1. tetragonal Ag1 Ce1 Cu1 Ge2 (I4̄m2), -1% biaxial strain in the (001) plane: GGA-PBE volume per atom 19.1 Å3/atom
2. CoAu2Ag (C2/m), -0.8% uniaxial strain along [100]: GGA-PBEsol N(E) within ~0.2 eV of EF 1.010 states/eV per atom, mean Fermi speed 2.764 10⁵ m/s, electron spin polarization in an energy window around EF -70.71 %, maximum local spin moment 1.748 μ_B, strain energy 0.343 meV atom⁻¹, σ (uniaxial, tension positive) -0.929 GPa
3. orthorhombic Mo1 W1 (Cmmm), +1.5% shear strain between [100] and [001]: EAM (force field) strain energy 1.480 meV atom⁻¹, shear stress τ 1.996 GPa
4. rhombohedral C1 Cl12 Sc7 (R3̄), at 8 GPa: GGA-PBE volume per atom 18.8 Å3/atom